Computed values

[HSE06-D3(BJ)//r2SCAN+rVV10] hydroxylated monoclinic HfO2(-111), with 2.3 terminal OH and 2.3 bridging OH per nm², reaction [C4H9S]* + MoO2Cl2 → Cl* + [C4H9S]MoO2Cl at a full inhibitor layer of butanethiol (bound by BuSH + OH* → C4H9S* + H2O; 3.8 per nm²), 1.31 nm² cell (remark: not checked against measurements; in the adsorbed product the ligand only bridges to the surface): reaction energy with the products still adsorbed, referenced to the separated reactants = -1.55 eV
[optB88-vdW//r2SCAN+rVV10] non-crystalline SiO2 with 4.1 surface OH groups per square nanometer, reaction Ru(tmm)(CO)3 → Ru(tmm)(CO)2* + CO (Ru(tmm)(CO)3 = tricarbonyl(trimethylenemethane)ruthenium) at a full inhibitor layer of (dimethylamino)dimethyl(octyl)silane (bound by SiMe2(nOct)(NMe2) + H* → SiC10H23* + C2H7N; 2.8 per nm²), less one molecule per cell,, 1.45 nm² supercell (remark: not checked against measurements; one patch of a glass that a learned potential made; the reference layer relaxed to a lower form; the slab has a lower form): reaction energy with the products still adsorbed, referenced to the separated reactants = 0.60 eV
[rev-vdW-DF2//r2SCAN+rVV10] bare TiN(100), reaction [C4H9S]* + RuCpEt(CO)2 → [C4H9S]Ru(C5H5)Et(CO)* + CO (RuCpEt(CO)2 = dicarbonyl(cyclopentadienyl)(ethyl)ruthenium) at a full inhibitor layer of butanethiol (bound by BuSH → C4H9S* + ½ H2; 5.6 per nm²), less one molecule per cell,, 1.78 nm² cell (remark: not checked against measurements; other bonds change too; the reference layer relaxed to a lower form): E(separated products) − E(separated reactants) = 2.11 eV
[rev-vdW-DF2//r2SCAN+rVV10] clean Cu(111), reaction Rh(acac)3 → Rh(acac)2* + acac* (Rh(acac)3 = tris(acetylacetonato)rhodium), 1.48 nm² supercell (remark: not checked against measurements): annealed-surface reaction energy, separated reactants to adsorbed products = -1.57 eV